The etch step (*Si)2(*SiH)SiF + HF(g) + H2O(g) → (*Si)(*SiH)SiF2 + *SiH + H2O(g) (HF breaking the Si-Si back bond, with H2O as the proton's relay; doped with P; P in place of a subsurface Si, two bonds from the site) on H/Si(100)-(2×1) with H-Si-Si-H dimers (A_cell = 1.18 nm²) was studied in transition-state theory on rev-vdW-DF2//r2SCAN+rVV10 (remark: r2SCAN+rVV10 missed its lab check on barriers; a state is metallic, and so sensitive to the k-mesh; for very heavy doping, and the dopant's effect is uncertain by about 0.1 eV), where its log10 of the rate constant in s⁻¹ for passage from the adsorbed state through the TS at 25 °C equals -5.8, its log10 of the rate constant in s⁻¹ for passage from the adsorbed state through the TS at 250 °C equals 1.8 and its log10 of the rate constant in s⁻¹ for passage from the adsorbed state through the TS at 600 °C equals 5.9.
The etch step (*N)SiF3 + HF(g) + NH3(g) → *NH + NH3(g) + SiF4(g) (HF breaking the last Si-N back bond, with NH3 as the proton's relay; once the site has reacted with 2 HF) on β-Si3N4(0001) at surface densities of 6.0 F nm⁻² and 6.0 NH nm⁻² (A_cell = 1.50 nm²) was studied in transition-state theory on HSE06-D3(BJ)//r2SCAN+rVV10 (remark: r2SCAN+rVV10 missed its lab check on barriers; this method's largest rise lies between other states), where its lg k, k in s⁻¹, from an intermediate at 25 °C equals -4.6, its lg k, k in s⁻¹, from an intermediate at 250 °C equals 2.9 and its lg k, k in s⁻¹, from an intermediate at 600 °C equals 7.0.